{"formula": "tetragonal platinous sulfide", "sg": "No. 131", "xc": "HSE06", "computed band gap [eV]": 1.71, "experiment": "band gap = 0.64 eV (tetragonal, B17, polycrystal, thermal gap, p-type)"}